* HgZn4Se3Te2 [R3m]: r2SCAN average volume per atom 26.2 Å3/atom
* Ba2LaCu2TaO8 [P4/mmm], neutral Ta-on-Cu antisite, 28-atom cell, from the pure elements: PBE (remark: doubtful: it includes the strain energy of another functional's geometry) formation enthalpy -4.05 eV
* zinc-blende GaSb [F-43m], (110) surface, 6.6 Å film: PET-MAD-S 1.6 (machine-learned potential) surface energy 0.59 J m⁻²
* In₄TeSe₂S [No. 156]: r2SCAN+D4 calculated largest Eg near the Fermi energy 0.607 eV, calculated electronic gap between occupied and empty levels 0.607 eV
* YInN₂ [No. 166], neutral Oᵢ center, supercell size: 28 atoms: r2SCAN calculated largest Eg near the Fermi energy 2.208 eV, calculated electronic gap between occupied and empty levels 2.208 eV
* W [No. 229], (111) slab, d_slab = 6.4 Å: PET-OMAD-S (machine-learned potential) surface energy 3.83 J m⁻²; vs measured: W (Im-3m): mean surface energy 2.8 J/m² (solid-vapor surface)
* CdZn₃Se₂Te₂ [No. 6]: PBE calculated largest Eg near the Fermi energy 0.712 eV, calculated electronic gap between occupied and empty levels 0.712 eV
* MoReS4 [Cm], sheet, 2 layers: LDA electronic density of states near the Fermi level (within about 0.2 eV) 0.461 states/eV per atom